First-principles data

Compound, Space group, Case, Functional, "Near-Fermi-level density of states (DOS, window half-width ≈ 0.4 eV) [states/eV per atom]"
hexagonal Ca2Sc2CP2, No. 187, "Ge-on-P substitution, 25% Ge substitution", DFT-LDA, 0.297